First-principles data

| Formula | Space group | Case | measured | Theory | Remark | Result |
|---|---|---|---|---|---|---|
| Fe₃Co₄ | I4mm | - | - | MACE-MPA-0 (machine-learned potential) | - | elastic stiffness constant C44 143.7 GPa; Voigt-Reuss-Hill Poisson ratio ν_VRH 0.306 |
| Ti₂CN | R-3m | neutral N monovacancy, 28-atom supercell, elemental reference states | - | PET-MAD-S 1.6 (machine-learned potential) | - | formation enthalpy 2.94 eV |
| Bi₃AsSe₆ | Cm | - | - | PBE+D3(BJ) | doubtful: the gap is so narrow that the bands may be inverted | directionally averaged hole effective mass (harmonic mean) 0.442 m₀ |
| LiLu₄AlSe₈ | F-43m | neutral Cu interstitial, 28 atoms per supercell | - | DFT-PBEsol | - | maximum atomic displacement in the host lattice 0.186 Å |
| Sc3InN4 | I4/mmm | - | - | DFT-PBEsol | - | cell length a 4.517 Å; unit-cell parameter c 9.065 Å |
| Ti | Fm-3m | (1 1 0) surface, film 14.3 angstroms in thickness | - | revPBE | - | density of states N(E) averaged over approximately EF ± 0.2 eV 1.550 states/eV per atom |
| TaNbN | Cm | Sn at the Nb position (site 2 of 2), dopant: Sn, 16.7% | - | DFT-PBEsol | - | cell length a 5.328 Å; b 9.180 Å; unit-cell parameter c 4.949 Å; average distance from the dopant site to its 3 nearest neighbors 2.453 Å; atomic volume change ΔΩ/Ω0 2.229 % |
| ferroelectric LiNbO₃ | - | (11-20) surface, film 7.7 angstroms in thickness | bulk LiNbO3 (R3c): smallest direct gap 4.0 eV (single crystal, 298 K, direct transition) | HSE06@PBE | - | computed min. direct gap 4.798 eV |
| InTe | - | nanosheet | - | DFT (r2SCAN) | - | cell length a 4.338 Å; b 7.507 Å; mean nearest-neighbor separation 2.823 Å; height difference Δz between the highest and lowest atoms 5.535 Å; avg. distance from In to its 4 NNs 2.839 Å |
| cuprite (Cu₂O) | - | - | bulk modulus 105 GPa | DFT (r2SCAN) | - | bulk elastic modulus 127 GPa |
| LiInAg6O4 | R-3m | - | - | DFT-PBE | - | directionally averaged hole effective mass (harmonic mean) 0.619 m₀; GH 3.05 GPa; Young's modulus (Voigt–Reuss–Hill average) 8.99 GPa; elastic stiffness constant C11 67.85 GPa; elastic stiffness constant C12 64.10 GPa; elastic stiffness constant C13 57.16 GPa |
| NbMoS2Se2 | P-6m2 | neutral Se-on-Mo antisite, 24-atom cell | - | r2SCAN+rVV10 | - | density of states N(E) averaged over approximately EF ± 0.4 eV 0.537 states/eV per atom |
| Sn₂GeSeTe₂ | P3m1 | (11-20) surface, film 8.7 angstroms in thickness | - | HSEsol | - | computed E_gap 1.08 eV |
| ordered ZnS₀.₂Se₀.₄Te₀.₄ | Cm | neutral Zn monovacancy (next to 4 Te), 30-atom supercell, elemental reference states | - | WC | doubtful: it includes the strain energy of another functional's geometry | formation enthalpy 1.05 eV |
| ordered In₀.₅GaAl₀.₅O₃ | R3 | neutral In monovacancy, 40 atoms per supercell | - | DFT-PBEsol | - | total spin moment per cell 2.998 μB; largest atomic spin magnetic moment 0.269 μB |
| NaPO₂ | Imm2 | - | - | DFT-PBEsol | - | maximum zone-centre vibrational frequency of the computational cell 1091 1/cm |
| WRh₃ | P6₃/mmc | (0001) surface, film 6.5 angstroms in thickness | - | BLYP | doubtful: it includes the strain energy of another functional's geometry | surface energy σ 1.70 J/m^2 |
| CuSe₂ | Pa-3 | (0 0 1) surface, film 12.1 angstroms in thickness | - | DFT (LDA) | - | surface energy σ 0.36 J/m^2 |
| HfZrNbN₃ | Imm2 | neutral Zr monovacancy, 30-atom supercell, elemental reference states | - | DFT-PBE | - | formation enthalpy 2.26 eV |
| vacancy-ordered double perovskite Rb₂SnBr₆ | - | (1 1 1) surface, film 12.3 angstroms in thickness | - | DFT (r2SCAN) | - | IP 6.64 eV |
| ordered TiBr₁.₅Cl₂.₅ | P1 | - | - | vdW-DF-cx | - | formation energy per atom -1.78 eV atom⁻¹ |
| Hf₂CN | P-3m1 | - | - | DFT-PBEsol | - | cell length a 3.169 Å; unit-cell parameter c 5.459 Å; ρ 13.39 g/cm³; mean nearest-neighbor separation 2.276 Å; minimum interatomic distance 2.268 Å |
| WSSe | - | sheet | - | HSE06@PBE | doubtful | EA 3.05 eV |
| GaAlAs2 | C2 | (100) surface, 20.3 Å film | - | DFT-PBE | - | EA 4.11 eV |